First-principles data

monoclinic Cl8Ga2Tl (space group C2/m, #12); r2SCAN+rVV10; electron density of states mass 5.9 m_e; effective density of conduction states at 300 K 3.6e+20 per cm³; distance to the next conduction band of its spin 3.40 eV; hole mass 7.6 m_e; hole density of states mass 12 m_e; effective density of valence states at 300 K 9.9e+20 per cm³
C32H22CuN8O4S4 (space group P1); r2SCAN+rVV10; electron density of states mass 3.7 m_e; effective density of conduction states at 300 K 1.8e+20 per cm³; distance to the next conduction band of its spin 0.06 eV; distance to the conduction bottom of the other spin 0.10 eV; hole mass 14 m_e; hole density of states mass 5.4 m_e
full-Heusler CrGeRu2; r²SCAN; electron density of states mass 6.2 m_e; effective density of conduction states at 300 K 3.8e+20 per cm³; distance to the next conduction band of its spin 0.00 eV; hole mass 0.33 m_e; hole density of states mass 0.32 m_e; effective density of valence states at 300 K 4.6e+18 per cm³
cubic BaF6Pu (space group Fm-3m, #225); r²SCAN; electron density of states mass 27 m_e; effective density of conduction states at 300 K 3.5e+21 per cm³; distance to the next conduction band of its spin 0.00 eV; distance to the conduction bottom of the other spin 1.67 eV; hole density of states mass 32 m_e; effective density of valence states at 300 K 4.5e+21 per cm³
RbSrVS4 (space group P21/m); r2SCAN+rVV10; electron density of states mass 2.1 m_e; effective density of conduction states at 300 K 7.8e+19 per cm³; distance to the next conduction band 0.17 eV; hole mass 1.3 m_e; hole density of states mass 4.0 m_e; effective density of valence states at 300 K 2e+20 per cm³
triclinic CrGe2S14Y6 (space group P1, #1); r²SCAN; electron density of states mass 7.4 m_e; effective density of conduction states at 300 K 5.1e+20 per cm³; distance to the next conduction band of its spin 0.01 eV; hole mass 20 m_e; hole density of states mass 7.0 m_e; effective density of valence states at 300 K 4.6e+20 per cm³
rhombohedral IrMgO6Y2 (space group R3, #146); r²SCAN; electron density of states mass 9.2 m_e; effective density of conduction states at 300 K 7e+20 per cm³; distance to the next conduction band of its spin 2.64 eV; hole mass 3.9 m_e; hole density of states mass 3.6 m_e; effective density of valence states at 300 K 1.7e+20 per cm³
orthorhombic C5H9LuN2O8 (space group C222_1, #20); r2SCAN+rVV10; electron density of states mass 7.5 m_e; effective density of conduction states at 300 K 5.2e+20 per cm³; distance to the next conduction band 0.02 eV; hole mass 5.8 m_e; hole density of states mass 7.6 m_e; effective density of valence states at 300 K 5.2e+20 per cm³
orthorhombic HNa2PS4 (space group Pmn2_1, #31); r2SCAN+rVV10; electron density of states mass 1.4 m_e; effective density of conduction states at 300 K 4.2e+19 per cm³; distance to the next conduction band 0.00 eV; hole mass 1.6 m_e; hole density of states mass 3.3 m_e; effective density of valence states at 300 K 1.5e+20 per cm³
trigonal CoH6RbZn (space group P312, #149); r²SCAN; electron density of states mass 2.9 m_e; effective density of conduction states at 300 K 1.3e+20 per cm³; distance to the next conduction band 1.71 eV; hole mass 7.5 m_e; hole density of states mass 7.0 m_e; effective density of valence states at 300 K 4.6e+20 per cm³
Rb2PtI6 (space group Fm-3m); r2SCAN+rVV10; electron density of states mass 0.67 m_e; effective density of conduction states at 300 K 1.4e+19 per cm³; distance to the next conduction band 1.26 eV; hole mass 1.0 m_e; hole density of states mass 4.0 m_e; effective density of valence states at 300 K 2e+20 per cm³
monoclinic Se6SiSn4 (space group Cc, #9); r2SCAN+rVV10; electron density of states mass 3.2 m_e; effective density of conduction states at 300 K 1.5e+20 per cm³; distance to the next conduction band 0.01 eV; hole mass 0.47 m_e; hole density of states mass 1.9 m_e; effective density of valence states at 300 K 6.7e+19 per cm³
RbEuSb (space group P4/nmm); r2SCAN+rVV10; electron density of states mass 0.83 m_e; effective density of conduction states at 300 K 1.9e+19 per cm³; distance to the next conduction band of its spin 0.00 eV; distance to the conduction bottom of the other spin 0.41 eV; hole mass 43 m_e; hole density of states mass 38 m_e
monoclinic CdF4Na (space group P2_1/c, #14); r²SCAN; electron density of states mass 6.8 m_e; effective density of conduction states at 300 K 4.5e+20 per cm³; distance to the next conduction band of its spin 0.00 eV; hole mass 5.2 m_e; hole density of states mass 8.0 m_e; effective density of valence states at 300 K 5.6e+20 per cm³
orthorhombic AsCa2MgP (space group Cmc2_1, #36); r²SCAN; electron density of states mass 0.57 m_e; effective density of conduction states at 300 K 1.1e+19 per cm³; distance to the next conduction band 0.86 eV; hole mass 1.3 m_e; hole density of states mass 1.6 m_e; effective density of valence states at 300 K 5e+19 per cm³
cubic FeGeHfRu (space group F-43m, #216); r²SCAN; electron density of states mass 6.2 m_e; effective density of conduction states at 300 K 3.9e+20 per cm³; distance to the next conduction band 0.00 eV; hole mass 0.21 m_e; hole density of states mass 0.49 m_e; effective density of valence states at 300 K 8.5e+18 per cm³
monoclinic BiNa3Te6Tm2 (space group C2/m, #12); r2SCAN+rVV10; electron density of states mass 1.4 m_e; effective density of conduction states at 300 K 4.1e+19 per cm³; distance to the next conduction band 0.04 eV; hole mass 1.3 m_e; hole density of states mass 2.2 m_e; effective density of valence states at 300 K 8e+19 per cm³
monoclinic IrSSi (space group P2_1, #4); r²SCAN; electron density of states mass 2.0 m_e; effective density of conduction states at 300 K 7.3e+19 per cm³; distance to the next conduction band 0.16 eV; hole mass 0.62 m_e; hole density of states mass 2.8 m_e; effective density of valence states at 300 K 1.2e+20 per cm³
monoclinic Br7Cd3Rb (space group C2/m, #12); r2SCAN+rVV10; electron density of states mass 0.34 m_e; effective density of conduction states at 300 K 4.9e+18 per cm³; distance to the next conduction band 1.82 eV; hole mass 1.3 m_e; hole density of states mass 2.2 m_e; effective density of valence states at 300 K 8.1e+19 per cm³
EuBi(PO4)2 (space group I-4m2); r²SCAN; electron density of states mass 21 m_e; effective density of conduction states at 300 K 2.4e+21 per cm³; distance to the next conduction band of its spin 4.84 eV; distance to the conduction bottom of the other spin 3.84 eV; hole mass 1.4 m_e; hole density of states mass 1.0 m_e
monoclinic AsNP2Sr6 (space group P2_1/c, #14); r2SCAN+rVV10; electron density of states mass 0.23 m_e; effective density of conduction states at 300 K 2.8e+18 per cm³; distance to the next conduction band 0.55 eV; hole mass 2.3 m_e; hole density of states mass 3.8 m_e; effective density of valence states at 300 K 1.9e+20 per cm³
CoPtF6 (space group R-3); r2SCAN+U; electron density of states mass 7.1 m_e; effective density of conduction states at 300 K 4.7e+20 per cm³; distance to the next conduction band of its spin 0.14 eV; distance to the conduction bottom of the other spin 0.03 eV; hole mass 10 m_e; hole density of states mass 19 m_e
trigonal O8SnSrV2 (space group P-3m1, #164); r²SCAN; electron density of states mass 10 m_e; effective density of conduction states at 300 K 8.1e+20 per cm³; distance to the next conduction band 0.20 eV; hole mass 2.3 m_e; hole density of states mass 4.0 m_e; effective density of valence states at 300 K 2e+20 per cm³
tetragonal Br2Cl5Ge2Tl3 (space group I4/mmm, #139); r2SCAN+rVV10; electron density of states mass 1.1 m_e; effective density of conduction states at 300 K 2.8e+19 per cm³; distance to the next conduction band 0.00 eV; hole mass 0.19 m_e; hole density of states mass 0.49 m_e; effective density of valence states at 300 K 8.6e+18 per cm³
LaVO3 (space group Imma); r2SCAN+U; electron density of states mass 7.0 m_e; effective density of conduction states at 300 K 4.6e+20 per cm³; distance to the next conduction band of its spin 0.00 eV; hole mass 5.9 m_e; hole density of states mass 13 m_e; effective density of valence states at 300 K 1.2e+21 per cm³; vs measured: LaVO3 (Pnma): hole mass = 17 m_e (polycrystal, from transport data)
Na6HgCl8 (space group Fm-3m); r²SCAN; electron density of states mass 0.66 m_e; effective density of conduction states at 300 K 1.3e+19 per cm³; distance to the next conduction band 2.76 eV; hole mass 3.1 m_e; hole density of states mass 11 m_e; effective density of valence states at 300 K 8.9e+20 per cm³
RbSrVCl6 (space group P312); r2SCAN+U+rVV10; electron density of states mass 5.3 m_e; effective density of conduction states at 300 K 3.1e+20 per cm³; distance to the next conduction band of its spin 1.48 eV; distance to the conduction bottom of the other spin 1.22 eV; hole mass 13 m_e; hole density of states mass 7.9 m_e
tetragonal Cl6HgPdRb2 (space group I4/mmm, #139); r2SCAN+rVV10; electron density of states mass 1.7 m_e; effective density of conduction states at 300 K 5.6e+19 per cm³; distance to the next conduction band 2.17 eV; hole mass 0.96 m_e; hole density of states mass 1.9 m_e; effective density of valence states at 300 K 6.5e+19 per cm³
Tl5GaF8 (space group F-43m); r²SCAN; electron density of states mass 3.9 m_e; effective density of conduction states at 300 K 1.9e+20 per cm³; distance to the next conduction band 0.53 eV; hole mass 5.8 m_e; hole density of states mass 11 m_e; effective density of valence states at 300 K 9.6e+20 per cm³
rhombohedral Bi2Se4Sn (space group R-3m, #166); r2SCAN+rVV10; electron density of states mass 0.23 m_e; effective density of conduction states at 300 K 2.8e+18 per cm³; distance to the next conduction band 0.85 eV; hole mass 0.38 m_e; hole density of states mass 0.80 m_e; effective density of valence states at 300 K 1.8e+19 per cm³
Na3Sr2UO6 (space group C2/m); r2SCAN+U; electron density of states mass 4.5 m_e; effective density of conduction states at 300 K 2.4e+20 per cm³; distance to the next conduction band of its spin 0.10 eV; distance to the conduction bottom of the other spin 0.23 eV; hole density of states mass 23 m_e; effective density of valence states at 300 K 2.7e+21 per cm³
C4H2N5O6Rb (space group Pc); r2SCAN+rVV10; electron density of states mass 31 m_e; effective density of conduction states at 300 K 4.4e+21 per cm³; distance to the next conduction band 0.00 eV; hole mass 14 m_e; hole density of states mass 9.4 m_e; effective density of valence states at 300 K 7.2e+20 per cm³